With HSE06 (relaxed in HSE06) + transition-state theory with r²SCAN prefactors, we obtain for O-site vacancy in amorphous quaternary In–Ga–Zn–O, In:Ga:Zn = 2:1:2 (remark: a learned potential made the glass; not checked against measurements) a sample-to-sample standard deviation of the diffusion activation energy, charge +2, 100–400 °C of 0.14 eV. With HISS + transition-state theory with r²SCAN prefactors, we obtain for hydrogen interstitial (H_i) in a-In-Ga-Zn-O with In:Ga:Zn = 5:1:6 (remark: a learned potential made the glass; the activation energy is too high, to judge by measurements) a sample-to-sample standard deviation of the diffusion activation energy, charge +1, 100–400 °C of 0.11 eV. With r²SCAN + transition-state theory, we obtain for O-site vacancy in amorphous quaternary In–Ga–Zn–O, In:Ga:Zn = 5:1:3 (remark: a learned potential made the glass; not checked against measurements) a sample-to-sample standard deviation of the diffusion activation energy, charge +2, 100–400 °C of 0.27 eV. Calculations on O vacancy in amorphous In–Ga–O with a cation ratio In:Ga of 3:1 with HSE06 (relaxed in HSE06) + transition-state theory with r²SCAN prefactors (remark: a learned potential made the glass; not checked against measurements) yield a sample-to-sample standard deviation of the diffusion activation energy, charge +2, 100–400 °C of 0.20 eV. Calculations on hydrogen interstitial (H_i) in a-In-Ga-Zn-O with In:Ga:Zn = 1:3:2 with HSE06 (relaxed in HSE06) + transition-state theory with r²SCAN prefactors (remark: a learned potential made the glass; the activation energy is too high, to judge by measurements) yield a sample-to-sample standard deviation of the diffusion activation energy, charge +1, 100–400 °C of 0.21 eV. Calculations on O vacancy in amorphous In–Zn–O with a cation ratio In:Zn of 1:3 with HSE06 + transition-state theory with r²SCAN prefactors (remark: a learned potential made the glass; not checked against measurements) yield a sample-to-sample standard deviation of the diffusion activation energy, charge +2, 100–400 °C of 0.27 eV. Calculations on an O vacancy in amorphous In-Ga-Zn oxide (In:Ga:Zn = 1:4:1) with HISS + transition-state theory with r²SCAN prefactors (remark: a learned potential made the glass; not checked against measurements) yield a sample-to-sample standard deviation of the diffusion activation energy, charge +2, 100–400 °C of 0.34 eV. With HISS + transition-state theory with r²SCAN prefactors, we obtain for interstitial H in amorphous In-Ga-Zn oxide (In:Ga:Zn = 4:2:3) (remark: a learned potential made the glass; the activation energy is too high, to judge by measurements) a sample-to-sample standard deviation of the diffusion activation energy, charge +1, 100–400 °C of 0.23 eV. Calculations on H_i defect in amorphous Ga-Zn oxide, cation ratio Ga:Zn = 1:1 with DD-PBE0 + transition-state theory with r²SCAN prefactors (remark: a learned potential made the glass; the activation energy is too high, to judge by measurements) yield a sample-to-sample standard deviation of the diffusion activation energy, charge +1, 100–400 °C of 0.13 eV. Calculations on interstitial hydrogen in amorphous InGaZnO₄ with DD-PBE0 + transition-state theory with r²SCAN prefactors (remark: a learned potential made the glass; the activation energy is too high, to judge by measurements) yield a sample-to-sample standard deviation of the diffusion activation energy, charge +1, 100–400 °C of 0.17 eV. With HISS + transition-state theory with r²SCAN prefactors, we obtain for an O vacancy in amorphous In-Ga-Zn oxide (In:Ga:Zn = 2:1:1) (remark: a learned potential made the glass; not checked against measurements) a sample-to-sample standard deviation of the diffusion activation energy, charge +2, 100–400 °C of 0.30 eV. With HISS + transition-state theory with r²SCAN prefactors, we obtain for O vacancy in amorphous In–Zn–O with a cation ratio In:Zn of 1:2 (remark: a learned potential made the glass; not checked against measurements) a sample-to-sample standard deviation of the diffusion activation energy, charge +2, 100–400 °C of 0.18 eV. Calculations on interstitial hydrogen in amorphous Ga₂O₃ with HSE06 (relaxed in HSE06) + transition-state theory with r²SCAN prefactors (remark: a learned potential made the glass; the activation energy is too high, to judge by measurements) yield a sample-to-sample standard deviation of the diffusion activation energy, charge +1, 100–400 °C of 0.15 eV. Calculations on an O vacancy in amorphous Ga-Zn oxide (Ga:Zn = 1:2) with HISS + transition-state theory with r²SCAN prefactors (remark: a learned potential made the glass; not checked against measurements) yield a sample-to-sample standard deviation of the diffusion activation energy, charge +2, 100–400 °C of 0.35 eV. With HISS + transition-state theory with r²SCAN prefactors, we obtain for hydrogen interstitial (H_i) in a-In-Ga-Zn-O with In:Ga:Zn = 1:1:2 (remark: a learned potential made the glass; the activation energy is too high, to judge by measurements) a sample-to-sample standard deviation of the diffusion activation energy, charge +1, 100–400 °C of 0.14 eV. Calculations on interstitial H in amorphous In-Ga oxide (In:Ga = 1:1) with HISS + transition-state theory with r²SCAN prefactors (remark: a learned potential made the glass; the activation energy is too high, to judge by measurements) yield a sample-to-sample standard deviation of the diffusion activation energy, charge +1, 100–400 °C of 0.17 eV. With DD-PBE0 + transition-state theory with r²SCAN prefactors, we obtain for H_i defect in amorphous In-Ga oxide, cation ratio In:Ga = 1:2 (remark: a learned potential made the glass; the activation energy is too high, to judge by measurements) a sample-to-sample standard deviation of the diffusion activation energy, charge +1, 100–400 °C of 0.18 eV. With DD-PBE0 + transition-state theory with r²SCAN prefactors, we obtain for oxygen vacancy in amorphous In₂O₃ (remark: a learned potential made the glass; not checked against measurements) a sample-to-sample standard deviation of the diffusion activation energy, charge +2, 100–400 °C of 0.26 eV. Calculations on hydrogen interstitial (H_i) in a-In-Ga-Zn-O with In:Ga:Zn = 2:2:1 with HSE06 (relaxed in HSE06) + transition-state theory with r²SCAN prefactors (remark: a learned potential made the glass; the activation energy is too high, to judge by measurements) yield a sample-to-sample standard deviation of the diffusion activation energy, charge +1, 100–400 °C of 0.07 eV. Calculations on hydrogen interstitial (H_i) in a-In-Ga-Zn-O with In:Ga:Zn = 2:3:1 with r²SCAN + transition-state theory (remark: a learned potential made the glass; the activation energy is too high, to judge by measurements) yield a sample-to-sample standard deviation of the diffusion activation energy, charge +1, 100–400 °C of 0.20 eV. Calculations on O vacancy in amorphous In–Zn–O with a cation ratio In:Zn of 1:5 with DD-PBE0 + transition-state theory with r²SCAN prefactors (remark: a learned potential made the glass; not checked against measurements) yield a sample-to-sample standard deviation of the diffusion activation energy, charge +2, 100–400 °C of 0.26 eV. Calculations on an O vacancy in amorphous In-Ga oxide (In:Ga = 2:1) with HSE06 (relaxed in HSE06) + transition-state theory with r²SCAN prefactors (remark: a learned potential made the glass; not checked against measurements) yield a sample-to-sample standard deviation of the diffusion activation energy, charge +2, 100–400 °C of 0.16 eV. Calculations on an O vacancy in amorphous Ga-Zn oxide (Ga:Zn = 2:1) with r²SCAN + transition-state theory (remark: a learned potential made the glass; not checked against measurements) yield a sample-to-sample standard deviation of the diffusion activation energy, charge +2, 100–400 °C of 0.28 eV. Calculations on O-site vacancy in amorphous quaternary In–Ga–Zn–O, In:Ga:Zn = 4:1:1 with r²SCAN + transition-state theory (remark: a learned potential made the glass; not checked against measurements) yield a sample-to-sample standard deviation of the diffusion activation energy, charge +2, 100–400 °C of 0.28 eV. With HSE06 + transition-state theory with r²SCAN prefactors, we obtain for hydrogen interstitial (H_i) in a-In-Ga-Zn-O with In:Ga:Zn = 1:2:1 (remark: a learned potential made the glass; the activation energy is too high, to judge by measurements) a sample-to-sample standard deviation of the diffusion activation energy, charge +1, 100–400 °C of 0.18 eV. With r²SCAN + transition-state theory, we obtain for hydrogen interstitial (H_i) in a-In-Ga-Zn-O with In:Ga:Zn = 2:1:3 (remark: a learned potential made the glass; the activation energy is too high, to judge by measurements) a sample-to-sample standard deviation of the diffusion activation energy, charge +1, 100–400 °C of 0.12 eV. With HSE06 + transition-state theory with r²SCAN prefactors, we obtain for hydrogen interstitial (H_i) in a-In-Ga-Zn-O with In:Ga:Zn = 10:1:1 (remark: a learned potential made the glass; the activation energy is too high, to judge by measurements) a sample-to-sample standard deviation of the diffusion activation energy, charge +1, 100–400 °C of 0.21 eV. Calculations on hydrogen interstitial (H_i) in a-In-Ga-Zn-O with In:Ga:Zn = 3:2:1 with r²SCAN + transition-state theory (remark: a learned potential made the glass; the activation energy is too high, to judge by measurements) yield a sample-to-sample standard deviation of the diffusion activation energy, charge +1, 100–400 °C of 0.17 eV.